Calculated properties

When gaseous TiCpH2 (name: (cyclopentadienyl)dihydridotitanium) is calculated with ωB97M-V//ωB97X-D3(BJ), the Ti 3d share of the extra electron's orbital in the relaxed anion is 92 %, the C 2p share of the extra electron's orbital in the relaxed anion is 6 % and the root-mean-square radius of the extra electron's orbital in the relaxed anion is 1.3 Å.
We ran ωB97M-V//ωB97X-D3(BJ) on gaseous Ti(vinyl)(OMe)3 (name: trimethoxo(vinyl)titanium) and found that its Ti 3d share of the extra electron's orbital in the relaxed anion is 79 %, its C 2p share of the extra electron's orbital in the relaxed anion is 8 %, its O 2p share of the extra electron's orbital in the relaxed anion is 4 %, its share of the extra electron's orbital in the relaxed anion that lies outside the free atoms' occupied shells is 7 % and its root-mean-square radius of the extra electron's orbital in the relaxed anion is 1.4 Å.
When gaseous TiF3(OH) (name: trifluoro(hydroxo)titanium) is calculated with ωB97M-V//ωB97X-D3(BJ), the Ti 3d share of the extra electron's orbital in the relaxed anion is 74 %, the F 2p share of the extra electron's orbital in the relaxed anion is 10 %, the share of the extra electron's orbital in the relaxed anion that lies outside the free atoms' occupied shells is 10 % and the root-mean-square radius of the extra electron's orbital in the relaxed anion is 1.1 Å.
When gaseous Ti(NMe2)(OH)3 (name: (dimethylamido)trihydroxotitanium) is calculated with ωB97M-V//ωB97X-D3(BJ), the Ti 3d share of the extra electron's orbital in the relaxed anion is 83 %, the O 2p share of the extra electron's orbital in the relaxed anion is 5 %, the share of the extra electron's orbital in the relaxed anion that lies outside the free atoms' occupied shells is 7 % and the root-mean-square radius of the extra electron's orbital in the relaxed anion is 1.1 Å.
We ran ωB97M-V//ωB97X-D3(BJ) on gaseous Ti(OH)3 (name: trihydroxotitanium) and found that its Ti 3d share of the extra electron's orbital in the relaxed anion is 61 %, its Ti 4s share of the extra electron's orbital in the relaxed anion is 30 %, its share of the extra electron's orbital in the relaxed anion that lies outside the free atoms' occupied shells is 5 % and its root-mean-square radius of the extra electron's orbital in the relaxed anion is 1.8 Å.
We ran ωB97M-V//ωB97X-D3(BJ) on gaseous TiCl2(OtBu) (name: (tert-butoxo)dichlorotitanium) and found that its Ti 3d share of the extra electron's orbital in the relaxed anion is 85 %, its Cl 3p share of the extra electron's orbital in the relaxed anion is 9 %, its share of the extra electron's orbital in the relaxed anion that lies outside the free atoms' occupied shells is 6 % and its root-mean-square radius of the extra electron's orbital in the relaxed anion is 1.2 Å.
When gaseous TiCl3(OEt) (name: trichloro(ethoxo)titanium) is calculated with ωB97M-V//ωB97X-D3(BJ), the Ti 3d share of the extra electron's orbital in the relaxed anion is 74 %, the Cl 3p share of the extra electron's orbital in the relaxed anion is 15 %, the share of the extra electron's orbital in the relaxed anion that lies outside the free atoms' occupied shells is 9 % and the root-mean-square radius of the extra electron's orbital in the relaxed anion is 1.3 Å.
We ran ωB97M-V//ωB97X-D3(BJ) on gaseous TiEtCl3 (name: trichloro(ethyl)titanium) and found that its Ti 3d share of the extra electron's orbital in the relaxed anion is 79 %, its Cl 3p share of the extra electron's orbital in the relaxed anion is 12 %, its share of the extra electron's orbital in the relaxed anion that lies outside the free atoms' occupied shells is 7 % and its root-mean-square radius of the extra electron's orbital in the relaxed anion is 1.2 Å.
When gaseous Ti(OMe)4 (name: tetramethoxotitanium) is calculated with ωB97M-V//ωB97X-D3(BJ), the Ti 3d share of the extra electron's orbital in the relaxed anion is 82 %, the O 2p share of the extra electron's orbital in the relaxed anion is 7 %, the share of the extra electron's orbital in the relaxed anion that lies outside the free atoms' occupied shells is 8 % and the root-mean-square radius of the extra electron's orbital in the relaxed anion is 1.2 Å.
We ran ωB97M-V//ωB97X-D3(BJ) on gaseous TiCpBr3 (name: tribromo(cyclopentadienyl)titanium) and found that its Ti 3d share of the extra electron's orbital in the relaxed anion is 73 %, its Br 4p share of the extra electron's orbital in the relaxed anion is 17 %, its C 2p share of the extra electron's orbital in the relaxed anion is 4 %, its share of the extra electron's orbital in the relaxed anion that lies outside the free atoms' occupied shells is 6 % and its root-mean-square radius of the extra electron's orbital in the relaxed anion is 1.5 Å.
When gaseous TiCl3(O2CH) (name: trichloro(formato)titanium) is calculated with ωB97M-V//ωB97X-D3(BJ), the Ti 3d share of the extra electron's orbital in the relaxed anion is 75 %, the Cl 3p share of the extra electron's orbital in the relaxed anion is 15 %, the share of the extra electron's orbital in the relaxed anion that lies outside the free atoms' occupied shells is 8 % and the root-mean-square radius of the extra electron's orbital in the relaxed anion is 1.3 Å.
We ran ωB97M-V//ωB97X-D3(BJ) on gaseous Ti(vinyl)Cl3 (name: trichloro(vinyl)titanium) and found that its Ti 3d share of the extra electron's orbital in the relaxed anion is 76 %, its Cl 3p share of the extra electron's orbital in the relaxed anion is 12 %, its C 2p share of the extra electron's orbital in the relaxed anion is 6 %, its share of the extra electron's orbital in the relaxed anion that lies outside the free atoms' occupied shells is 7 % and its root-mean-square radius of the extra electron's orbital in the relaxed anion is 1.4 Å.
We ran ωB97M-V//ωB97X-D3(BJ) on gaseous Ti(O)H2 (name: dihydridooxotitanium) and found that its Ti 3d share of the extra electron's orbital in the relaxed anion is 77 %, its Ti 4s share of the extra electron's orbital in the relaxed anion is 17 % and its root-mean-square radius of the extra electron's orbital in the relaxed anion is 1.4 Å.
We ran ωB97M-V//ωB97X-D3(BJ) on gaseous TiCl2(NH2) (name: amidodichlorotitanium) and found that its Ti 3d share of the extra electron's orbital in the relaxed anion is 89 %, its share of the extra electron's orbital in the relaxed anion that lies outside the free atoms' occupied shells is 5 % and its root-mean-square radius of the extra electron's orbital in the relaxed anion is 1.1 Å.
We ran ωB97M-V//ωB97X-D3(BJ) on gaseous TiCl(OH)2 (name: chlorodihydroxotitanium) (remark: a ground state's spin is unsure) and found that its Ti 3d share of the extra electron's orbital in the relaxed anion is 85 %, its Cl 3p share of the extra electron's orbital in the relaxed anion is 5 %, its share of the extra electron's orbital in the relaxed anion that lies outside the free atoms' occupied shells is 7 % and its root-mean-square radius of the extra electron's orbital in the relaxed anion is 1.2 Å.
We ran ωB97M-V//ωB97X-D3(BJ) on gaseous TiCpCl2 (name: dichloro(cyclopentadienyl)titanium) and found that its Ti 3d share of the extra electron's orbital in the relaxed anion is 82 %, its Cl 3p share of the extra electron's orbital in the relaxed anion is 8 %, its C 2p share of the extra electron's orbital in the relaxed anion is 6 %, its share of the extra electron's orbital in the relaxed anion that lies outside the free atoms' occupied shells is 5 % and its root-mean-square radius of the extra electron's orbital in the relaxed anion is 1.3 Å.
When gaseous TiPhCl3 (name: trichloro(phenyl)titanium) is calculated with ωB97M-V//ωB97X-D3(BJ), the Ti 3d share of the extra electron's orbital in the relaxed anion is 76 %, the Cl 3p share of the extra electron's orbital in the relaxed anion is 11 %, the C 2p share of the extra electron's orbital in the relaxed anion is 6 %, the share of the extra electron's orbital in the relaxed anion that lies outside the free atoms' occupied shells is 6 % and the root-mean-square radius of the extra electron's orbital in the relaxed anion is 1.5 Å.
We ran ωB97M-V//ωB97X-D3(BJ) on gaseous TiH3Cl (name: chlorotrihydridotitanium) and found that its Ti 3d share of the extra electron's orbital in the relaxed anion is 91 %, its share of the extra electron's orbital in the relaxed anion that lies outside the free atoms' occupied shells is 6 % and its root-mean-square radius of the extra electron's orbital in the relaxed anion is 1.1 Å.
When gaseous TiO(OH)2 (name: dihydroxooxotitanium) is calculated with ωB97M-V//ωB97X-D3(BJ), the Ti 3d share of the extra electron's orbital in the relaxed anion is 68 %, the Ti 4s share of the extra electron's orbital in the relaxed anion is 26 % and the root-mean-square radius of the extra electron's orbital in the relaxed anion is 1.5 Å.
We ran ωB97M-V//ωB97X-D3(BJ) on gaseous TiHF2 (name: difluorohydridotitanium) and found that its Ti 3d share of the extra electron's orbital in the relaxed anion is 93 %, its share of the extra electron's orbital in the relaxed anion that lies outside the free atoms' occupied shells is 5 % and its root-mean-square radius of the extra electron's orbital in the relaxed anion is 1.1 Å.